formula & space group & case & theory & remark & result \\
\hline
F dopant at the O site of amorphous Ga-Zn-O with cation ratio Ga:Zn = 2:1 & - & in place of an O atom that had three Ga nearest neighbors at 1.86, 1.92 and 2.02 Å & HISS & a learned potential made the glass; not checked against measurements; one site in one model & Fermi level, counted upwards from the conduction band minimum, at which the ion takes two electrons and parts into a neutral O vacancy and a distant ion (charge +1) 0.08 eV \\
TaB2 & P6/mmm & Cl migration by the interstitial mechanism, in the fastest direction, nearly isotropic, under 1 bar of Cl2, as if the solution stayed dilute and no compound formed & r2SCAN + harmonic transition-state theory & not checked against measurements; the real crystal is probably full of vacancies, unlike this ideal one; the small cell strains the interstitial, raising its energy; the small cell strains the saddle, raising its energy & log10 of the permeability in atoms/(m s) (100 °C) -147.1; log10 of the permeability in atoms/(m s) (400 °C) -74.0; log10 of the permeability in atoms/(m s) (800 °C) -39.9 \\
fluorinated m-ZrO₂(1̄11) with 18.0 F/nm² & - & reaction Zr* + 4 F* + 2 Sn(acac)2(g) → Zr vacancy + ZrF2(acac)2(g) + 2 SnF(acac)(g) at a top Zr atom (originally bonded to 6 F; already out on the surface, 6.4 Å from its lattice site), for a reconstructed variant of the surface, lateral cell area 1.33 nm² & rev-vdW-DF2//r2SCAN+rVV10 & r2SCAN+rVV10 missed its lab check on which materials etch; the last uptake includes an O atom's return to its site; the surface has many rebuilt forms, and lower ones may exist; the surface is metastable, as it has a lower form & overall reaction energy per atom removed 1.25 eV \\
O vacancy holding one H in amorphous In-Ti oxide (In:Ti = 5:1) & - & - & HSE06 & a learned potential made the glass; not checked against measurements; in r2SCAN it would probably ionise first at some sites & standard deviation over sites of the lowest single-hop barrier (charge +1, from H on metal to a hydroxyl) 0.46 eV; standard deviation over sites of the lowest single-hop barrier (charge +1, H moves among the metals) 0.71 eV \\
a-HfO₂ dosed with 2.5 HCl per nm², starting from the bare surface & - & recoil ejection of Hf from the surface, kick along the outward normal to Hf, 5 Hf-O and 2 Hf-Cl bonds to the surface, 1.56 Å below the highest atom, 1.19 nm² cell at 0 K & PBEsol on r2SCAN geometries & not checked against measurements; a learned potential made the glass & frozen-atom removal energy (to take neutral Hf far away with every atom frozen) 23.58 eV \\
substitutional zirconium on an ruthenium site in a-Ru₈₀P₂₀ & - & averaged over the different sites & RPBE on r2SCAN geometries & not checked against measurements; a learned potential made the glass; other atoms move most in some hops; some hops end in hardly any well; only 2 sites gave a value; sites were chosen for an easy hop of the host's atom & barrier to hop into a neighbouring Ru vacancy 0.46 eV \\
wurtzite AlN & P63mc & Zn on Al's site next to a vacancy of Al, in its lowest form at each charge & HSE06 & the spin is unsure; not checked against measurements & change in formation energy at a hydrostatic volume change of -1.5% (charge 0) 190 meV; change in formation energy at a hydrostatic volume change of +1.5% (charge 0) -201 meV; change in formation energy at -2% biaxial strain in the (001) plane (charge 0) 339 meV; change in formation energy at +2% biaxial strain in the (001) plane (charge 0) -452 meV; change in formation energy at -1% strain under uniaxial stress along [100] in the most favourable orientation (charge 0) 64 meV; change in formation energy at +1% strain under uniaxial stress along [100] in the most favourable orientation (charge 0) -79 meV \\
In-Ga-Zn oxide (amorphous, 1:3:6 metal atomic ratio) & - & O atom (bonded to 1 In and 2 Zn; 2.91 Å from the defect) at an O vacancy with one H 2.9 Å away (charge -1; as H on metal; the missing O was bonded to 1 Ga and 3 Zn; the metals nearest to the vacant site are Zn at 1.7 Å, Ga at 1.7 Å, Zn at 1.7 Å, Zn at 2.6 Å and Zn at 2.9 Å) & HSE06 on r2SCAN geometries & such values missed their lab check; a learned potential made the glass; metals trap two of the electrons, and in HSE06 such forms are almost never as stable as charge +1 & quadrupole coupling C_Q of ¹⁷O 5.12 MHz \\
amorphous Al2O3 on β-Ga2O3(-201) & - & O atom (bonded to 3 Ga at 1.82 to 1.98 Å; 4.4 Å from the defect's centre; 5.9 Å into the β-Ga2O3 from the interface) at an O vacancy with added 2 H (charge +4; 2.5 Å into the β-Ga2O3 from the interface) in a stack & HSE06 ΔSCF & atoms' shifts narrowly missed their lab check; one small model of the interface; the glass has partly ordered; includes a wider rearrangement of the stack; atoms move off their sites; the passivant doesn't stay bonded at the defect & core-level O 1s binding-energy shift (relative to the same atom without the defect) 0.73 eV \\
Hf & P63/mmc & Rh migration by the vacancy mechanism, on Hf's site, paired with a vacancy of Hf & r2SCAN & - & magnetic moment of Rh (at the transition state) 0 μB; relaxation volume (at the transition state) -14.3 Å³; shortest Rh-Hf distance (at the transition state) 2.50 Å \\
In-Ga-Zn oxide (amorphous, 3:2:1 metal atomic ratio) & - & O atom (of a hydroxyl; neighbours Ga at 1.87 Å (which has 4 O), In at 2.18 Å (6 O); H at 1.028 Å; 1.03 Å from the defect) at interstitial H (charge +1; as a hydroxyl; nearest metals Ga at 2.3 Å, Zn at 2.5 Å, Ga at 2.7 Å, In at 2.7 Å and Ga at 3.0 Å) & r2SCAN & such values missed their lab check; a learned potential made the glass & quadrupole coupling C_Q of ¹⁷O 4.95 MHz; field-gradient asymmetry η 0.28 \\
reaction Ru(CH2CHCHCH2)(PhEt)* → Ru(CH2CHCHCH2)* + PhEt* on Ru(10-15) precovered with 5.9 NH per nm² & - & 1.69 nm² cell, PhEt: ethylbenzene & RPBE//rev-vdW-DF2 & the barrier may be far too high, as the path may not begin at the reactant's lowest pose; the layer rearranges into a higher form than its reference, and a lower one may exist; the search may have missed a lower arrangement of the layer & energy of the transition state relative to the gas-phase reactant 0.82 eV \\
MgZnO₂ in space group Pmc2₁ doped to 1.3×10²¹ cm⁻³ with Ga on the Mg sublattice (6.25% of sites) & - & ordered alloy supercell, periodic charge-neutral doping, pristine r2SCAN lattice constants, SOC not included & TASK on r2SCAN geometries & not checked against measurements & band velocity relative to the undoped band's (corrected for the array's band folding, at the Fermi surface) 0.99; spectral weight kept by the unfolded band (at the Fermi surface) 91 %; share of the band on Ga (at the Fermi surface) 6.3 %; share of the band on the replaced atom before doping (at the Fermi surface) 0.5 % \\
Cl migration in bulk Rh & - & - & RPBE & the same calculation in r2SCAN missed its lab check & energy of the substitutional Cl above the most stable state of Cl there 0.00 eV; energy of the pair of substitutional Cl and a vacancy on Rh sites above the most stable state of Cl there 0.46 eV; energy of the Cl interstitial or interstitialcy above the most stable state of Cl there 2.36 eV \\
5-coordinate surface site on α-AlF₃(011̄2) & - & ligand transfer F* + SiBr4 → Br* + SiFBr3, which hands Br to a top Al atom (originally bonded to 5 F), simulation cell with a 1.92 nm² cross-section parallel to the surface & RPBE//r2SCAN+rVV10 & not checked against measurements; the ligand ends on another atom & reaction energy (from the most strongly bound state found to the separated products) -0.16 eV \\
B diffusion into the Al-terminated Al₃Ti(110) surface & - & 1.4 B atoms/nm², from the lowest-energy site within 2.15 Å below the surface to the lowest-energy site at a depth of 2.15–5 Å & BEEF-vdW on rescaled rev-vdW-DF2 geometries & not checked against measurements & overall barrier (without zero-point energy) 1.40 eV \\
antiparallel bilayer of MoGe2N4 in AbBcBbA CbBaBbC stacking & - & registry given bottom first, anions in caps & HSE06-D3(BJ) on r2SCAN+rVV10 geometries & not checked against measurements; sensitive to the layer spacing, which this method didn't relax & energy relative to AbBcBbA BaAcAaB stacking 63.18 meV per unit cell \\
cubic boron arsenide & F4̄3m, cubic & Fe dopant on a B site (Fe_B), charge state +1 & PBEsol (partly with r2SCAN force constants) + T-matrix & not checked against measurements; from a small supercell, whose images affect the defect strongly & lowest resonant phonon-scattering frequency (sharp or broad, from the scattering phase shifts) 3.5 THz \\
aqueous reaction [Fe(C₆H₄O₂)₂(H₂O)₂]⁻ + C₆H₄O₂²⁻ → [Fe(C₆H₄O₂)₃]³⁻ + 2 H₂O & - & ligand, in any protonation state: catecholate & ωB97M-V/SMD//B3LYP-D4 with no outer waters & this method missed its lab check; the method's mean absolute error on like measurements is 9.3 log units & log10 of the binding constant at 25 °C 20.2; standard Gibbs energy of reaction at 25 °C -115.3 kJ/mol \\
layered hexagonal (held flat) AlN with O on 6.25% of the anion sites and compensating vacancies on 2.08% of the cation sites & - & clamped to the wurtzite phase's (0001) plane at +2% biaxial strain, Al47N45O3 cell & r2SCAN & not checked against measurements & lattice constant a 3.170 Å; lattice constant c 4.290 Å \\
bare Si0.5Ge0.5(100), with buckled dimers (p(2×2)) & - & etch step (*Ge)(*GeCl)(*Si)SiCl → (*Ge)(*Si)SiCl2 + *Ge (Cl moving from its neighbour; once the site has reacted with 1 Cl2), 1.22 nm² cell & HSE06-D3(BJ)//r2SCAN+rVV10 & its k-points omit Γ, so the gap may be too wide; one random arrangement of the alloy & theoretical gap of the thin slab with its surface states (before the step) 1.05 eV; highest occupied level of the slab (before the step, relative to vacuum) -5.85 eV; lowest unoccupied level of the slab (before the step, relative to vacuum) -4.80 eV; theoretical gap of the thin slab with its surface states (at the transition state) 1.05 eV; theoretical gap of the thin slab with its surface states (with the products adsorbed) 1.05 eV \\
amorphous GeS2 & - & reaction Ge-S + H2 → Ge-H + H-S of one molecule with one Ge-S bond, lowest found in a search over such bonds & r2SCAN+rVV10 & this method missed its lab check on reaction energies; a learned potential made the glass; the attacked bond doesn't fully break & reaction energy (from the free gas and the empty glass, negative if favourable) -0.63 eV \\
second transition state in the aqueous cleavage of the Si-C bond of SiF3-CH2SiH3 (a cluster model of SiC or SiCO) by HF with H3O⁺ & - & 3 further explicit waters, etchant at 1 mol/L, its parts already together, associative path; at this point: Si-C breaks and H transfer & ωB97M-V/SMD//B3LYP-D4 & - & Si-C Wiberg bond order (bond to the leaving group) 0.58; intrinsic atomic orbital charge on the central Si 2.00 e; intrinsic atomic orbital charge on the leaving C -1.12 e \\
C on O's site near the interface of amorphous HfO2 on amorphous InGaZnO4 & - & 3.1 Å into the amorphous InGaZnO4 from interface 1 & r2SCAN & one site in one model; one charge is only metastable; the glass itself may hold the carrier; includes a wider rearrangement of the stack; an unsure charge correction; its depth differs with its charge; the same calculation in HSE06 missed its lab check & transition level above valence band of amorphous InGaZnO4 (+6/+4) 2.43 eV; transition level above valence band of amorphous InGaZnO4 (+6/+2) 2.17 eV \\
reaction HfH(cyclo[CCHCHCHCH])(Cp)* → Hf(cyclo[CCHCHCHCH])(Cp)* + H* on Hf/N-terminated HfN(100) & - & - & RPBE//rev-vdW-DF2 & this method puts whole depositions too far uphill & reaction energy (each species adsorbed separately) 0.71 eV \\
Ti₃SiC₂ (titanium silicocarbide) & P6₃/mmc, hexagonal & Sn dopant on a Si site (Sn_Si) & optB86b-vdW on r2SCAN geometries & not checked against measurements & solution energy (against bulk Sn and bulk Si) 0.53 eV \\
intermediate in the aqueous oxidation of the Si-H bond of Si(SiH3)2(OH)-H (a cluster model of silicon) by H2O2 with HF & - & 3 further explicit waters, etchant at 1 mol/L, its parts already together, multistep oxidation; at this point: adduct & ωB97M-V/SMD//B3LYP-D4 & - & Si-H Wiberg bond order (bond to the leaving group) 0.89; intrinsic atomic orbital charge on the central Si 0.69 e; intrinsic atomic orbital charge on the leaving H -0.16 e \\
Sn–O bond cleavage in Sn(OH)F₂-OSn(OH)₃ (a cluster model of SnO₂) by HF together with H₃O⁺ in aqueous solution & - & microsolvated by 3 additional H2O, c(preassociated etchant) = 1 mol/L, entering ligand first adds to the metal center & PBE0-D3(BJ)/SMD//B3LYP-D4 & this method missed its lab check; the vibrations don't confirm a saddle; includes the metal's uptake of water; the metal may hold too few waters; forms with a further bridge, which can be much lower, were left out & Gibbs energy of the first transition state relative to the separated reactants (Sn-F forms and H transfer, 25 °C) -89.8 kJ/mol \\
alpha-aluminum oxide & R3̄c, rhombohedral & complex formed by a Zr dopant on an Al site and a Zn dopant on an Al site (Zr_Al–Zn_Al), charge -1, spin 1/2, about C1 symmetry, nucleus: Zr with 6 O at 1.96 to 2.23 Å, part of the defect and with the most spin & PBEsol on HSE06 geometries & not checked against measurements & quadrupole coupling eQVzz/h of ⁹¹Zr -39.5 MHz \\
RhSi (rhodium silicide) & Pnma, orthorhombic & vacancy-mediated K diffusion, Si-substitutional, in a pair with V_Si, axes chosen so that c > a > b & optB86b-vdW on r2SCAN geometries & the same calculation in r2SCAN missed its lab check & activation energy of diffusion at a fixed vacancy concentration 0.68 eV \\
gas-phase Cl₂ activation by Rh(CH₂CHCH₂)(CO)₂ through oxidative addition to yield Rh(CH₂CHCH₂)Cl₂(CO)₂ & - & - & PW6B95-D3(BJ) on a saddle from the learned potential OrbMol-v2 & not checked against measurements; DFT didn't confirm this saddle & transition-state electronic energy relative to the separated reactants (singlet path) 56.1 kJ/mol \\
clean GaN(10-10), with one Mg atom in the nearest like top site that isn't bonded to the site & - & reaction NH3(g) → NH2* + H* (dissociative adsorption; NH2 goes to the Ga atom and H to the N atom) at two bonded surface atoms (bare Ga and bare N), 1.32 nm² cell & r2SCAN+rVV10 & not checked against measurements & reaction energy (from the separated reactants to the product) -2.39 eV \\